| Formula | Symmetry | System | Functional | Remark | Result |
|---|---|---|---|---|---|
| first-order saddle point on the gas-phase protolysis pathway from WO2Cl2 + HI to WO2ClI + HCl | - | reaction path with spin multiplicity 1 | ωB97X-D3(BJ) | - | breaking W–Cl bond length 2.49 Å; Mayer bond order of the breaking W–Cl bond 0.63; breaking H–I bond length 1.77 Å; Mayer bond order of the breaking H–I bond 0.63; r(W–I) for the bond being formed 2.83 Å; forming-bond W-I Mayer BO 0.57 |
| formation of [Co(C3H2O4)2(H2O)2]²⁻ from [Co(C3H2O4)(H2O)4] and C3H2O4²⁻ with release of 2 H2O in aqueous solution | - | ligand, in any protonation state: malonate | PBE0-D3(BJ)/SMD//B3LYP-D4 with no outer waters | the same calculation in ωB97M-V/SMD missed its lab check; the method's mean absolute error on like measurements is 8.8 log units | base-10 logarithm of the binding constant K at 25 °C 10.0 |
| the aqueous cleavage of the Si-Si bond of SiH2(OH)-Si(SiH3)3 (a cluster model of silicon) by HF2⁻ | - | 3 further explicit waters, etchant at 1 mol/L, associative path | ωB97M-V/SMD//B3LYP-D4 | this method missed its lab check | ΔGPC relative to isolated reactants (T = 25 °C) -98.9 kJ/mol |
| tetragonal (P42/nmc) HfO2:Gd with Gd at a cation-site fraction of 6.25% and compensating V_O at an O-site fraction of 1.56% | - | on a (111) polar-phase template at -1% epitaxial strain, in its own energetically favored orientation, one Hf30Gd2O63 quasirandom configuration | LDA | the same calculation in r2SCAN+rVV10 missed its lab check; the tetragonal cell is distorted, and is tetragonal only on average | average low-frequency dielectric constant at constant strain 31.2; zero-frequency out-of-plane permittivity, strain-clamped, with the fourfold axis roughly 55° from the film normal 31.4; smallest principal static relative permittivity, strain-clamped 21.6; intermediate principal static dielectric constant at constant strain 34.0; maximum principal value of the clamped static dielectric tensor (constant strain) 38.0 |
| gas-phase reaction Al(EtCp) → AlH + cyclo[C(CHCH3)CHCHCHCH] | - | - | PBE0-D3(BJ) | not checked against measurements | heat of reaction, ΔH, at 298 K 302.8 kJ/mol; ΔrS(298 K, 1 bar) 155 J/(mol K) |
| Zr3O | R-3c | r2SCAN-optimized geometry | r2SCAN with spin–orbit coupling + Boltzmann transport with a constant mean free path | the same calculation in r2SCAN missed its lab check; so anisotropic that a polycrystal's value can lie far from the mean | nH(295 K) from the magnitude of the mean Hall coefficient 1.23 ×10²² cm⁻³; μH(295 K) per nm of mean free path 1.48 cm² V⁻¹ s⁻¹ |
| amorphous In-Ga-Zn oxide (In:Ga:Zn = 10:1:1) | - | O atom (bonded to 2 In and 1 Zn; 3.11 Å from the defect) at interstitial H (charge +1; as a hydroxyl; nearest metals In at 2.5 Å, In at 2.7 Å, Zn at 2.7 Å, In at 2.9 Å and In at 3.1 Å) | HSE06 on r2SCAN geometries | such values missed their lab check; a learned potential made the glass | ¹⁷O quadrupole coupling C_Q (eQV_zz/h) 5.26 MHz |
| gaseous Co(O2CH)2 | - | name: bis(formato)cobalt | ωB97X-D3(BJ) | - | zero-point vibrational energy 1.292 eV |
| dipolar dissociation (DD) channel e⁻ + Ga(OH)3 → [OH]⁻ + [Ga(OH)2]⁺ + e⁻ (gas phase) | - | - | CCSD(T)//ωB97X-D3(BJ) | not checked against measurements | 0 K thermochemical threshold energy 10.44 eV |
| Al5W | P6322 | off-center Cl_W | r2SCAN | not checked against measurements | formation energy relative to the most stable Cl site in the extreme Al-rich limit, where a native defect has zero formation energy 0.00 eV; formation energy relative to the most stable Cl site in the extreme W-rich limit, where a native defect has zero formation energy 2.00 eV; formation energy relative to the most stable Cl site, at the midpoint of the chemical potential range 0.41 eV |
| non-crystalline SiO2 with 4.1 surface OH groups per square nanometer | - | reaction [C2H2N3]* + MoCl5 → Cl* + [C2H2N3]MoCl4 at a full inhibitor layer of 1,2,4-triazole (bound by triazole + OH* → C2H2N3* + H2O; 3.4 per nm²), surface cell area 1.45 nm² | HSE06-D3(BJ)//r2SCAN+rVV10 | not checked against measurements; one patch of a glass that a learned potential made; the slab has a lower form | transition-state energy relative to the separated reactants -0.27 eV; energy barrier with respect to the adsorbed state 1.26 eV; energy change of reaction from isolated reactants to adsorbed products -0.62 eV; ΔE_rxn (separated reactants → separated products) 0.24 eV |
| otherwise H-covered 4H-SiC(11-20) | - | reaction PH2* → PH* + H* (decomposition of an adsorbed fragment; the group's H moves to a surface C atom that is bonded to its site) at two bonded surface atoms (Si-PH2 and bare C), 1.07 nm² cell | r2SCAN+rVV10 | this method missed its lab check on barriers | energy barrier 1.02 eV; activation energy of the reverse reaction 1.84 eV |
| Zr5Sb3As | P63/mcm | r2SCAN structure | r2SCAN + Boltzmann transport with a constant relaxation time | this method missed its lab check on Hall coefficients for a constant mean free path; a component's sign depends on the scattering that is assumed | low-field ordinary Hall constant at 295 K for a field applied along the a direction (positive if hole-like) -6.85 ×10⁻¹⁰ m³/C; weak-field ordinary Hall constant at 295 K for a c-axis field (positive if hole-like) -1.40 ×10⁻¹⁰ m³/C; direction-averaged initial slope dρ_H/dB of the ordinary Hall resistivity at 295 K (negative if electron-like) -5.03 ×10⁻¹⁰ m³/C |
| α-AlF3 | R-3c | Cl-for-F substitution | HSE06 | - | lower end of the stable charge-state range 0.00 e |
| the reaction Mo(N(CH3)2)4* → Mo(CH3NCH2)(N(CH3)2)3* + H* on Mo(110) precovered with 11.4 O per nm² | - | 1.75 nm² cell | rev-vdW-DF2 | this method missed its lab check on clean surfaces' barriers; the layer has a lower arrangement that the search missed; it binds differently on the clean surface | transition-state destabilisation relative to the clean surface, both energies referenced to the gas (positive = less stable) 2.08 eV |
| amorphous Si3N4 with 4.3 NH2 and 4.3 NH per nm² | - | reaction NH2* + aniline → NHPh* + NH3, 1.16 nm² cell | r2SCAN+rVV10 | its edge-sharing tetrahedra may be unusually reactive; one patch of a glass that a learned potential made; the slab has a lower form | final-state (FS) bond length of the new Si–N bond 1.72 Å |
| gas-phase reaction Si(NH2)2(NMe2)2 → Si(NH2)(NMe2)2 + NH2 | - | - | CCSD(T)//PBE0-D3(BJ) | not checked against measurements | BDE_298 466.8 kJ/mol |
| isolated neutral Mn–Se diatomic system | - | lowest-energy state found, separate α and β spatial orbitals | scalar-relativistic r2SCAN | - | Nα − Nβ at R = 1.2 Å 5; Nα − Nβ at R = 1.3 Å 5; Nα − Nβ at R = 1.4 Å 5; Nα − Nβ at R = 1.5 Å 5; Nα − Nβ at R = 1.6 Å 5; Nα − Nβ at R = 1.8 Å 5 |
| Si | Fd-3m | S_i at the Lomer dislocation, Burgers vector 1/2⟨110⟩, line along ⟨110⟩, glide plane (001), core structure: 5/7 ring, one defect per 15.4 Å of line | r2SCAN | the crystal between the cell's cores is strongly sheared | distance between sulfur and its closest atom in the bulk, charge 0 2.1 Å; Lowdin charge of S, bulk defect in charge state 0 -0.22 e; relaxation volume in the bulk, charge state 0 18.8 Å³ |
| SiF2N(CH3)2 adsorbed on Si-terminated NiSi2(111) | - | - | r2SCAN+rVV10//rev-vdW-DF2 | the same calculation in rev-vdW-DF2 missed its lab check | formation energy w.r.t. CH4(g), NH3(g), SiH4(g), HF(g) and H2(g) -2.10 eV |
| 3R-MoS2 | - | Si at an interstitial site, chemical potentials referenced to the elemental phases | rev-vdW-DF2 with HSE06 band edges | a lower state may be missing; not checked against measurements | midgap formation energy 2.83 eV; most stable charge state with the Fermi level at midgap 2 e |
| gaseous ZnH(SiH3) | - | name: hydrido(silyl)zinc | ωB97M-V//ωB97X-D3(BJ) | - | Si 3p component of the MO emptied upon vertical ionization 46 %; H 1s component of the MO emptied upon vertical ionization 40 %; Si 3s component of the MO emptied upon vertical ionization 4 %; hole-orbital weight outside the occupied free-atom shells (vertical ionization) 9 %; RMS radius of the orbital vacated by vertical ionization 2.0 Å |
| gas-phase reaction Ru(tfac)2 → Ru(tfac) + tfac | - | tfac: trifluoroacetylacetonato | a collision-limit estimate on PBE0-D3(BJ) | not checked against measurements; a ground state's spin is unsure | upper-limit estimate of log10(k∞ / s⁻¹) at T = 200 °C -27.6; upper-limit estimate of log10(k∞ / s⁻¹) at T = 300 °C -19.0; upper-limit estimate of log10(k∞ / s⁻¹) at T = 400 °C -13.0 |
| clean RuAl(110) | - | surface Ru atom (bonded to 6 Al and 4 Ru, and to N of the adsorbate; 0.3 Å above the adsorbate-free surface's top heavy atom; one of 2 alike) beside intact adsorbed Ta(NMe2)5, surface coverage 1.00 nm⁻² | RPBE ΔSCF on r2SCAN+rVV10 geometries | its lab check passed, but had no case like this; its calibration, in a metal, may not carry over; at best metastable, as a reacted form is lower | Ru 3d5/2 XPS peak position on a Fermi-referenced binding-energy scale calibrated with one measured line 279.03 eV |
| SiH4* → SiH3* + H* on Si-precovered Ni/Si-terminated NiSi(111) (2.6 Si/nm²) | - | supercell area of 1.16 nm² | optB88-vdW//rev-vdW-DF2 | not checked against measurements | reaction energy at infinite separation of the adsorbed species -0.71 eV |
| Mo monomer on Cu(100) with a quarter of the first-layer atoms replaced by Ag | - | - | r2SCAN+rVV10 | the adatom is metastable, as it's lower once it enters or rearranges the surface; the added element's arrangement is assumed | distance to the closest Cu atom at the energetically most favorable site 2.53 Å; vertical distance above the outermost atom of the clean surface, at the minimum-energy site 1.68 Å; Bader charge in the ground-state adsorption site 0.37 e; adatom local spin magnetic moment, magnitude, by Hirshfeld analysis at the energetically most favourable site 4.18 μ_B |
| gas-phase dissociative ionization e⁻ + Rh(acac)(cod) → Rh(cod) + acac⁺ (rearranged) + 2 e⁻ | - | acac: acetylacetonato, cod: 1,5-cyclooctadiene | PBE0-D3(BJ)//ωB97X-D3(BJ) | not checked against measurements | 0 K thermochemical threshold energy 12.59 eV |
| Si DB (SiO2≡Si•) near the SiO2/strained Si0.75Ge0.25(110) interface (Si0.75Ge0.25 lattice-matched to Si) | - | 1.4 Å into the amorphous SiO2 from interface 1, total charge 0, reaction: Si• + H2O → Si-OH + H | r2SCAN | one path at one site in one model; the released atom ends up bonded, not free; an end point may not be fully relaxed; not checked against measurements | energy of the final state with respect to the neutral dangling bond plus free H2O -0.97 eV |
| amorphous In-Ga-Zn oxide (In:Ga:Zn = 2:2:1) | - | O atom (bonded to 2 In and 2 Zn at 1.96 to 2.24 Å), defect-free, quenched sample 8 | HSE06 on r2SCAN geometries | such values missed their lab check; a learned potential made the glass | ¹⁷O quadrupole coupling C_Q (eQV_zz/h) 2.95 MHz |
| CO adsorbate on Ru(0001) | - | - | optB88-vdW//rev-vdW-DF2 | the same calculation in rev-vdW-DF2 missed its lab check | surface binding energy of the adsorbate, Eb (negative if bound) -1.99 eV; ΔEf (vs. CH4(g), H2O(g), H2(g)) 0.65 eV |
| conversion of surface-bound SiH2N(C(CH3)(NCH(CH3)2))(CH(CH3)2) to surface-bound SiHN(C(CH3)(NCH(CH3)2))(CH(CH3)2) plus one hydrogen adatom on the cobalt/silicon-terminated (100) face of CoSi | - | - | rev-vdW-DF2 | - | silicon-hydrogen distance in the activated complex (bond being broken) 2.33 Å; transition-state imaginary-mode wavenumber with immobile slab atoms, sign dropped 251 cm⁻¹; q_ads(TS), net Bader charge -0.18 e; zero-point energy correction to the forward activation energy -0.08 eV |
| a-InGaZnO4 (low density, 5.53 g/cc) | - | O atom (bonded to 1 In and 2 Ga; 2.65 Å from the defect) at an O vacancy holding one H (charge +1; as H on metal; the missing O was bonded to 2 In and 1 Ga; nearest metals Ga at 2.0 Å, In at 2.1 Å, In at 2.7 Å, Ga at 3.0 Å and Zn at 3.3 Å) | LAK on r2SCAN geometries | such values missed their lab check; a learned potential made the glass | ¹⁷O quadrupole coupling C_Q (eQV_zz/h) 5.08 MHz |